Simulation summary

Crystal & Symmetry & Case & Theory & Remark & Result \\
\hline
cubic cobalt disilicide & Fm$\bar{3}$m, No. 225 & dissolved Be, rich limits set by the pure elements or spontaneous vacancies, ignoring other compounds & PBEsol on r2SCAN geometries & the same calculation in r2SCAN missed its lab check; this route is in doubt & equilibrium activation energy of diffusion by Si vacancies, from its most stable site (Co-rich) 3.20 eV; equilibrium activation energy of diffusion by Si vacancies, from its most stable site (Si-rich) 5.51 eV \\
orthorhombic iridium monosilicide & Pnma, No. 62 & dissolved Be, rich limits set by the pure elements or spontaneous vacancies, ignoring other compounds & r2SCAN & this method missed its lab check & equilibrium activation energy of diffusion by Si vacancies, from its most stable site (Ir-rich) 2.77 eV; equilibrium activation energy of diffusion by Si vacancies, from its most stable site (Si-rich) 5.83 eV \\
cubic nickel disilicide & Fm$\bar{3}$m, No. 225 & dissolved In, rich limits set by the pure elements or spontaneous vacancies, ignoring other compounds & PBEsol on r2SCAN geometries & the same calculation in r2SCAN missed its lab check; this route is in doubt & equilibrium activation energy of diffusion by Si vacancies, from its most stable site (Ni-rich) 1.11 eV; equilibrium activation energy of diffusion by Si vacancies, from its most stable site (Si-rich) 1.79 eV \\
orthorhombic titanium monosilicide & Pnma, No. 62 & dissolved Rh, rich limits set by the pure elements or spontaneous vacancies, ignoring other compounds & r2SCAN & this method missed its lab check; this route is in doubt & equilibrium activation energy of diffusion by Si vacancies, from its most stable site (Ti-rich) 3.13 eV; equilibrium activation energy of diffusion by Si vacancies, from its most stable site (Si-rich) 5.89 eV \\
NiSi & Pnma & dissolved La, rich limits set by the pure elements or spontaneous vacancies, ignoring other compounds & PBEsol on r2SCAN geometries & the same calculation in r2SCAN missed its lab check; may not be converged with the cell's size; this route is in doubt & equilibrium activation energy of diffusion by Si vacancies, from its most stable site (Ni-rich) 0.48 eV; equilibrium activation energy of diffusion by Si vacancies, from its most stable site (Si-rich) 1.66 eV \\
hexagonal niobium disilicide & P6$_{2}$22, No. 180 & dissolved Pd, rich limits set by the pure elements or spontaneous vacancies, ignoring other compounds & optB86b-vdW on r2SCAN geometries & the same calculation in r2SCAN missed its lab check & equilibrium activation energy of diffusion by Si vacancies, from its most stable site (Nb-rich) 2.21 eV; equilibrium activation energy of diffusion by Si vacancies, from its most stable site (Si-rich) 3.78 eV \\